DFT results

pyrite-type MgSe2 [Pa-3] / r²SCAN / formation energy from the elements: -0.99 eV atom⁻¹
Ba4SnSiS8 [Pm] / LDA (remark: doubtful: it includes the strain energy of another functional's geometry) / formation energy from the elements: -1.63 eV atom⁻¹
Sc$_6$Zn$_2$Al$_3$In [I4mm] / PBEsol / formation energy from the elements: -0.45 eV atom⁻¹
Pb$_2$CGe [P6$_3$mc] / LDA+SOC (remark: doubtful: it includes the strain energy of another functional's geometry) / formation energy from the elements: 1.10 eV atom⁻¹